At the PBEsol + Landauer transport level, cobalt replacing aluminum at a Σ9 (221)/[1-10] symmetrical tilt grain boundary in NiAl with the CsCl structure (1.35 solute atoms per nm²) (remark: the same calculation in r2SCAN missed its lab check on pure metals' clean boundaries; a lower structure may exist; what a magnetic solute adds depends strongly on the functional; may not be converged) shows an added area-specific resistance vs. the undoped boundary of 0.090 fΩ m², a Sharvin-corrected specific resistance of 1.15 fΩ m², an average reflection probability R of 55.0 % and a Landauer conductance per unit cross-sectional area of 0.4784 ×10¹⁵ S/m².